* Co(0001) surface with an adatom, reaction Co* + 2 CO(g) → Co(CO)2(g) at the added Co atom (originally bonded to 3 Co), A = 1.31 nm² per surface cell: r2SCAN+rVV10 (remark: not checked against measurements) energy of the overall reaction per atom removed 0.22 eV
* alpha-quartz SiO2 in P3221, Pb-for-Si substitution (Pb_Si), charge +1, spin 1/2, about C1 symmetry, nucleus: Si with 4 O at 1.58 to 1.70 Å, 1.7 Å from the atom with the most spin: DD-PBE0 on HSE06 geometries (remark: HSE06, which gave the structure, may spread the hole too far; the isotropic part lacks core polarization) ²⁹Si isotropic hf coupling (Axx + Ayy + Azz)/3 31.5 MHz, A_dip(²⁹Si) (A∥ = A_iso + 2A_dip) 0.74 MHz